{"compound": "Pt2IrMg6", "space_group": "P-3m1", "method": "r²SCAN", "mean Bader basin volume V_Bader of Mg [Å3]": 6.1, "mean Bader basin volume V_Bader of Ir [Å3]": 30.4, "mean Bader basin volume V_Bader of Pt [Å3]": 41.9}
{"compound": "ReInBa4O8", "space_group": "Cmmm", "method": "r²SCAN", "mean Bader basin volume V_Bader of Ba [Å3]": 23.8, "mean Bader basin volume V_Bader of In [Å3]": 11.1, "mean Bader basin volume V_Bader of Re [Å3]": 10.1, "mean Bader basin volume V_Bader of O [Å3]": 14.1}
{"compound": "Al2V3Ti2", "space_group": "C2/m", "method": "r²SCAN", "mean Bader basin volume V_Bader of Ti [Å3]": 12.4, "mean Bader basin volume V_Bader of V [Å3]": 15.8, "mean Bader basin volume V_Bader of Al [Å3]": 17.8}
{"compound": "CaAu4Ga2Sn", "space_group": "R-3m", "method": "r²SCAN", "mean Bader basin volume V_Bader of Ca [Å3]": 14.0, "mean Bader basin volume V_Bader of Au [Å3]": 25.2, "mean Bader basin volume V_Bader of Ga [Å3]": 15.4, "mean Bader basin volume V_Bader of Sn [Å3]": 20.4}
{"compound": "neptunium diantimonide (NpSb2)", "space_group": "Cmce", "method": "r2SCAN+rVV10", "mean Bader basin volume V_Bader of Np [Å3]": 23.0, "mean Bader basin volume V_Bader of Sb [Å3]": 30.8}
{"compound": "PtIrLa2", "space_group": "P21/m", "method": "r²SCAN", "mean Bader basin volume V_Bader of La [Å3]": 21.4, "mean Bader basin volume V_Bader of Ir [Å3]": 27.9, "mean Bader basin volume V_Bader of Pt [Å3]": 27.8}
{"compound": "Au2Zr", "space_group": "I4/mmm", "method": "r²SCAN", "mean Bader basin volume V_Bader of Zr [Å3]": 13.5, "mean Bader basin volume V_Bader of Au [Å3]": 21.4}
{"compound": "NiH6I2", "space_group": "C2/m", "method": "r2SCAN+rVV10", "mean Bader basin volume V_Bader of Ni [Å3]": 14.5, "mean Bader basin volume V_Bader of H [Å3]": 9.7, "mean Bader basin volume V_Bader of I [Å3]": 44.2}
{"compound": "AlIrLa", "space_group": "Pnma", "method": "r²SCAN", "mean Bader basin volume V_Bader of La [Å3]": 20.9, "mean Bader basin volume V_Bader of Ir [Å3]": 32.0, "mean Bader basin volume V_Bader of Al [Å3]": 10.1}
{"compound": "Pt7Mg4Si6", "space_group": "Im-3m", "method": "r²SCAN", "mean Bader basin volume V_Bader of Mg [Å3]": 5.5, "mean Bader basin volume V_Bader of Pt [Å3]": 22.3, "mean Bader basin volume V_Bader of Si [Å3]": 13.7}
{"compound": "Mo6VTa2", "space_group": "C2/m", "method": "r²SCAN", "mean Bader basin volume V_Bader of Ta [Å3]": 15.6, "mean Bader basin volume V_Bader of V [Å3]": 11.2, "mean Bader basin volume V_Bader of Mo [Å3]": 16.7}
{"compound": "CaCu2AgAs2", "space_group": "P-3m1", "method": "r²SCAN", "mean Bader basin volume V_Bader of Ca [Å3]": 13.8, "mean Bader basin volume V_Bader of Cu [Å3]": 14.2, "mean Bader basin volume V_Bader of Ag [Å3]": 17.3, "mean Bader basin volume V_Bader of As [Å3]": 24.9}
{"compound": "Sr2Pt3CuGa4", "space_group": "P-4m2", "method": "r²SCAN", "mean Bader basin volume V_Bader of Sr [Å3]": 17.9, "mean Bader basin volume V_Bader of Pt [Å3]": 26.8, "mean Bader basin volume V_Bader of Cu [Å3]": 16.8, "mean Bader basin volume V_Bader of Ga [Å3]": 15.7}
{"compound": "RuNi3B2", "space_group": "C2/m", "method": "r²SCAN", "mean Bader basin volume V_Bader of Ni [Å3]": 9.8, "mean Bader basin volume V_Bader of Ru [Å3]": 13.0, "mean Bader basin volume V_Bader of B [Å3]": 6.8}
{"compound": "BaFeCd2H8", "space_group": "P-3m1", "method": "r²SCAN", "mean Bader basin volume V_Bader of Ba [Å3]": 26.0, "mean Bader basin volume V_Bader of Fe [Å3]": 10.0, "mean Bader basin volume V_Bader of Cd [Å3]": 16.6, "mean Bader basin volume V_Bader of H [Å3]": 7.8}
{"compound": "CoCrB2O6", "space_group": "R-3", "method": "r2SCAN+U", "mean Bader basin volume V_Bader of Co [Å3]": 7.2, "mean Bader basin volume V_Bader of Cr [Å3]": 7.6, "mean Bader basin volume V_Bader of B [Å3]": 1.4, "mean Bader basin volume V_Bader of O [Å3]": 10.9}